DFT results

| Crystal | Method | Remark | Segregation energy referenced to the solute's lowest-energy site in bulk Ru (negative values favor segregation) [eV] |
|---|---|---|---|
| Re diffusion along the [1-100] symmetric tilt boundary with a (11-22) boundary plane in hcp Ru | RPBE | the same calculation in r2SCAN missed its lab check | -0.04 |